Computed values

ScRhIrZn (space group Pmmm)
functional: r2SCAN
N(E_F): 0.36 per eV per atom